1. C2SbSeTi4 [P-6m2]: r2SCAN meta-GGA small-sphere absorption in water over the 400–700 nm range 18 μm²/μm³, small-sphere absorption in water over the 700–1350 nm range 5.1 μm²/μm³
2. BaCl7Na5 [Cmcm]: r2SCAN+rVV10 mean Bader effective charge QB of Na 0.88 e, mean Bader effective charge QB of Ba 1.60 e, mean Bader effective charge QB of Cl -0.86 e
3. L12 In3Yb: r2SCAN meta-GGA 5d orbital population per Yb atom (occupied states) 2.2, ytterbium 5d band centre (filled states only, Fermi level at zero) -2.95 eV, 4f orbital population per Yb atom (occupied states) 13.7, ytterbium 4f band centre (filled states only, Fermi level at zero) -0.49 eV, 5s orbital population per In atom (occupied states) 1.0, indium 5s band centre (filled states only, Fermi level at zero) -5.40 eV
4. AsBiCs2Li4 [Pmm2]: r2SCAN+rVV10 modulus of the arsenic nuclear quadrupole coupling e²Qq/h 30.7 MHz, As NQR frequency ν_NQR (highest line) 15.7 MHz
5. Ba6GaSb2 [P-62m]: r2SCAN+rVV10 net spin moment 0.09 μ_B/atom
6. Al3Pd2Sm [P6/mmm]: r2SCAN meta-GGA unscreened free-carrier plasma energy ħω_p 5.49 eV, minimum unscreened plasma energy over polarizations 5.40 eV, lowest volume plasmon energy Ep 15.12 eV, −ε1/ε2 at 633 nm 0.09, solar absorptivity of the opaque material 42 %, T_lum (film thickness 10 nm) 42 %
7. Nb3O24Y11 [P1]: r2SCAN meta-GGA conduction-band density-of-states effective mass 9.4 m₀, conduction-band effective DOS at 300 K 7.2e+20 per cm³, energy separation to the next conduction band 0.07 eV, mh 8.8 m₀, DOS effective mass m*_DOS (holes) 11 m₀, Nv at 300 K 9.6e+20 per cm³
8. Br6KLaPu [P-31c]: r2SCAN+rVV10 cell volume per atom 38.0 Å3/atom
9. CaGa8Pd4 [I4/mmm]: r2SCAN meta-GGA average Bader volume per Ca atom 13.6 Å^3, average Bader volume per Pd atom 18.4 Å^3, average Bader volume per Ga atom 15.6 Å^3
10. CrSbS3 [P21/m], 121Sb Mössbauer spectrum: r2SCAN+rVV10 Sb Mössbauer isomer shift with respect to InSb -5.94 mm/s, antimony nuclear quadrupole coupling e²Qq 6.07 mm/s, Sb-site Vzz -13.8 ×10²¹ V/m², (Vxx − Vyy)/Vzz at the Sb site 0.34
11. Bi2InO6Rh [P21/c]: r2SCAN meta-GGA 5p orbital population per In atom (occupied states) 0.7, occupied In 5p band centre relative to the VBM -5.06 eV, 4d orbital population per Rh atom (occupied states) 7.3, occupied Rh 4d band centre relative to the VBM -2.22 eV, 2p orbital population per O atom (occupied states) 4.9, occupied O 2p band centre relative to the VBM -3.77 eV
12. C18H32O22Y2 [P-1]: r2SCAN+rVV10 4d orbital population per Y atom (occupied states) 1.1, occupied Y 4d band centre relative to the VBM -3.86 eV, 1s orbital population per H atom (occupied states) 0.5, occupied H 1s band centre relative to the VBM -6.15 eV, 2p orbital population per C atom (occupied states) 2.5, occupied C 2p band centre relative to the VBM -4.79 eV
13. In4Sb3Se [I-42m]: r2SCAN+rVV10 computed E_gap 0.00 eV
14. Br12CdCu5 [C2/m]: r2SCAN+U+rVV10 Cd-site Vzz 12.5 ×10²¹ V/m², (Vxx − Vyy)/Vzz at the Cd site 0.11
15. La3BeScS7 [P63]: r2SCAN meta-GGA shear modulus μ 32.4 GPa, Young's modulus E 81.8 GPa, Poisson's coefficient ν 0.26, mass density 4.16 g/cm3, bulk modulus (K) 56.8 GPa, A^U 0.07
16. Pt2VGe [Pmma]: r2SCAN meta-GGA ΔHf -0.51 eV/atom